DFT results

r²SCAN+rVV10 predicts that the band of the bend of OH bonded to Si (the 3rd highest in wavenumber of 3 such; 3 modes per cell) at the reacting site after the step O-H* + Si(nPr)(OMe)3 → O-Si(nPr)(OMe)2* + MeOH on hydroxylated (101) face of α-cristobalite SiO2 with 4.9 OH nm⁻² present as single silanols (computational cell 1.6 nm² in area) (remark: such values missed their lab check in r2SCAN+rVV10; the product may have lower forms) has an ω_harm (intensity-weighted mean) of 922 1/cm and a harmonic wavenumber ν̃ of the deuterated analogue (D instead of H) of 674 1/cm.
r²SCAN+rVV10 gives a gain peak (mostly the antisymmetric deformation of CH3 bonded to Ge) in the infrared difference spectrum (after less before, reacting groups only, field normal to the surface, 20 cm-1 line width) of the step SiH3CH3(g) → SiH3* + CH3* (at neighbouring atoms of two dimers in one row (bare Ge and bare Ge)) on (001) face of silicon (2×1 structure, rest of the surface covered with H) (computational cell 2.4 nm² in area) (remark: the product may have lower forms) a harmonic vibrational frequency of 1443 1/cm.